α-cristobalite SiO2(101) with 4.9 F per nm², ligand transfer F* + WCl6 → Cl* + WFCl5, which hands Cl to a top Si atom (originally bonded to 3 O and 1 F), 1.63 nm² cell
functional: r²SCAN+rVV10
product-state length of the new Cl-Si bond: 2.01 Å